Calculated properties

| formula | symmetry | method | remark | E_form [eV/atom] |
|---|---|---|---|---|
| monoclinic Y3Al2S6 | C2/m | PET-MAD-S 1.6 (machine-learned potential) | - | -1.7 |
| monoclinic VWRu2Ni4Si10 | C2 | GGA-PBEsol | - | -0.4 |
| tetragonal VNi12Sb3 | P4/mmm | r2SCAN+rVV10 | - | -0.1 |
| orthorhombic BeCd4Te5 | Imm2 | HSE06 hybrid DFT | - | -0.5 |
| orthorhombic AlIn2Sb3 | Imm2 | HSE06 hybrid DFT | - | 0.0 |
| triclinic K2Sb2STe3 | P1 | mBEEF | doubtful: it includes the strain energy of another functional's geometry | -0.7 |
| orthorhombic In2SnMoO8 | Cmmm | GGA-PBEsol | - | -1.7 |
| monoclinic GaSi3C3N | Pm | HSE06 hybrid DFT | - | -0.4 |